Simulation summary

Zn3Hg2Be2Te7 (R3m, no. 160) was studied in HSE, where its E_f equals -0.43 eV/atom.
Bi2Sr3Se6 (R-3m, no. 166) was studied in vdW-DF-cx (remark: doubtful: it includes the strain energy of another functional's geometry), where its E_f equals -1.31 eV/atom.
Within r²SCAN, HfSc2N3 (Immm, no. 71) is found to have a density of states N(E) averaged over approximately EF ± 0.2 eV of 0.172 states/eV per atom, a ħω_p (directional average) of 5.722 eV and a product of resistivity and electron mean free path, averaged over directions of 13.60 10⁻¹⁶ Ω m².
Mg6TeS5 (Cm, no. 8) was studied in LDA (remark: doubtful: it includes the strain energy of another functional's geometry), where its mixing enthalpy with respect to F-43m MgTe and F-43m MgS equals 21.65 meV per atom.